An O atom (neighbours Zn at 1.96 Å (which has 4 O), In at 2.17 Å (5 O), In at 2.18 Å (6 O), In at 2.27 Å (5 O)) in InGaZnO4 (amorphous, low density, 4.75 g/cm³) (no defects, quench #8, broadening = 1 eV, energy calibrated to expt. ZnO peak) was studied in LAK with a full core hole on r²SCAN geometries (remark: not checked against measurements; a learned potential made the glass), where its O K-edge absorption intensity at the top of peak 1 of 3 (as a cross section) equals 0.93 Mb, its O K-edge absorption cross section at the 2nd of 3 peaks equals 0.78 Mb and its photoabsorption cross-section σ at the 3rd of 3 O K-edge peaks equals 0.76 Mb.

An O atom (neighbours Ga at 1.87 Å (which has 4 O), Zn at 1.98 Å (4 O), Zn at 2.00 Å (4 O), Zn at 2.09 Å (4 O)) in amorphous Ga-Zn-O with Ga:Zn = 1:2 (no defects, quench #2, broadening = 1 eV, energy calibrated to expt. ZnO peak) was studied in r²SCAN with half a core hole (remark: not checked against measurements; a learned potential made the glass), where its σ_abs at the only O K-edge peak equals 1.61 Mb.

Within r²SCAN with half a core hole, an O atom (neighbours Zn at 1.88 Å (which has 3 O), Ga at 1.94 Å (4 O), Zn at 2.13 Å (5 O), Zn at 2.15 Å (4 O); 2.12 Å from the defect) at an O vacancy (charge +2; the missing O was bonded to 4 Zn; nearest metals Zn at 1.9 Å, Zn at 2.0 Å, Zn at 2.3 Å, Zn at 2.4 Å and Ga at 2.9 Å) in amorphous Ga-Zn-O with Ga:Zn = 1:5 (broadening width 1 eV, energies corrected to reproduce the experimental peak in ZnO) (remark: not checked against measurements; a learned potential made the glass) is found to have an O K-edge absorption intensity at the top of peak 1 of 2 (as a cross section) of 1.25 Mb and an O K-edge absorption cross section at the 2nd of 2 peaks of 0.67 Mb.